Simulation summary

TmK3O3 (space group #12)
functional: DFT (r2SCAN)
density: 3.79 g/cm3
decomposition energy (negative if stable): 98 meV atom⁻¹

Pb2Ge3O8 (space group #12)
functional: DFT (PBE)
mean atomic volume: 14.2 Å3/atom

CaO6 (space group #141)
functional: DFT (r2SCAN)
mean atomic volume: 15.7 Å3/atom

VZrGe (space group #139)
functional: DFT (r2SCAN)
maximum local moment m_max: 1.26 μB
magnetisation μ0M: 0.00 T
absolute spin polarisation at the Fermi level: 0.0 %
energy advantage of parallel spin alignment over the best alternative arrangement: -48 meV per magnetic atom

Fe3Th3Sb4 (space group #220)
functional: DFT (r2SCAN)
density: 9.75 g/cm3
decomposition energy (negative if stable): 249 meV atom⁻¹
energy of cohesion: 4.73 eV per atom
electronic DOS g(EF): 0.54 per eV per atom

Ti6InS8 (space group #174)
functional: DFT (r2SCAN)
theoretical Eg: 0.00 eV

TaAg2KS4 (space group #40)
functional: r²SCAN+rVV10
mean atomic volume: 26.6 Å3/atom

HfSO7Se (space group #31)
functional: DFT (r2SCAN)
density: 4.33 g/cm3
decomposition energy (negative if stable): 31 meV atom⁻¹
energy of cohesion: 5.09 eV per atom

Sn2AgSe3 (space group #12)
functional: DFT (PBE)
E_f: -0.32 eV per atom

Os3Nb2Ti (space group #10)
functional: DFT (r2SCAN)
E_f: -0.40 eV per atom

InNaS2 (space group #166)
functional: TASK
TASK-calculated energy separation between the lowest direct gap and the fundamental gap: 0.23 eV

Zn3Lu (space group #63)
functional: DFT (r2SCAN)
density: 8.90 g/cm3
decomposition energy (negative if stable): 52 meV atom⁻¹
energy of cohesion: 2.51 eV per atom
electronic DOS g(EF): 0.36 per eV per atom

CrSbO4 (chromium antimonate) (space group #109)
functional: r²SCAN+U
energy gain of noncollinear order over the lowest collinear state: 0.0 meV per magnetic atom
frozen-geometry noncollinear (NCL) energy gain: 0.0 meV per magnetic atom
noncoplanar stabilization energy relative to the most stable coplanar or collinear spin configuration: 0.0 meV per magnetic atom
stabilisation energy of the lowest-energy order found (collinear or non-collinear) with respect to the candidate's own magnetic order: 0.0 meV per magnetic atom
net magnetic moment per magnetic atom with unconstrained spin directions: 0.00 μB
μ₀M (noncollinearity allowed): 0.00 T

In3LiP2Te2 (space group #115)
functional: HSEsol
mean atomic volume: 28.1 Å3/atom

SiF4 (tetrafluorosilane) (space group #217)
functional: r²SCAN+D4
density: 2.34 g/cm3
decomposition energy (negative if stable): -3342 meV atom⁻¹
lab value: density 2.18 g/cm³

La5Mg (space group P-62m)
functional: DFT (r2SCAN)
total magnetic moment per atom: 0.00 μB per atom

Al2GeVO6 (space group R-3)
functional: DFT (r2SCAN)
maximum local moment m_max: 2.06 μB
magnetisation μ0M: 0.00 T
energy advantage of parallel spin alignment over the best alternative arrangement: -339 meV per magnetic atom

BaNa2Ge4 (space group #1)
functional: DFT (r2SCAN)
total magnetic moment per atom: 0.00 μB per atom

LuCu5 (space group F-43m)
functional: DFT (r2SCAN)
mean atomic volume: 13.7 Å3/atom

Mg2TiO6Te (space group #147)
functional: r²SCAN+rVV10
bulk modulus B0: 60 GPa

FeHfH8 (space group #119)
functional: DFT (PBE)
mean atomic volume: 6.4 Å3/atom

Fe2TlSe2 (space group #63)
functional: DFT (r2SCAN)
density: 7.22 g/cm3
decomposition energy (negative if stable): 25 meV atom⁻¹
energy of cohesion: 3.66 eV per atom

MnSiB (space group Fdd2)
functional: DFT (r2SCAN)
theoretical lowest direct bandgap: 0.98 eV

ScMgCuS3 (space group #186)
functional: r²SCAN+rVV10
mean atomic volume: 18.0 Å3/atom

Cd2Mg2SeS3 (space group #115)
functional: DFT (r2SCAN)
mean atomic volume: 24.8 Å3/atom

MnAgF4 (space group #2)
functional: r²SCAN+rVV10
remark: the magnetic order is undecided
maximum local moment m_max: 3.22 μB
magnetisation μ0M: 0.63 T
energy advantage of parallel spin alignment over the best alternative arrangement: 0.0 meV per magnetic atom

TaAg3Te4 (space group #215)
functional: hybrid DFT (HSE06)
E_f: -0.34 eV per atom

Co2EuSi2 (space group #139)
functional: DFT (r2SCAN)
E_f: -0.57 eV per atom

L10 CoPt (space group P4/mmm)
functional: DFT (r2SCAN)
shear modulus: 98 GPa
tensile modulus: 258 GPa
lab value: CoPt (phase not stated): Young's modulus 196.13 GPa (tempered after quenching, partly ordered)

CrMoCl6 (space group Cm)
functional: DFT (r2SCAN)
total magnetic moment per atom: 0.38 μB per atom

ZrTiF6 (space group Fm-3m)
functional: r²SCAN+rVV10
E_f: -3.71 eV per atom

double perovskite NbCrSr2O6
functional: DFT (r2SCAN)
magnetisation μ0M: 0.00 T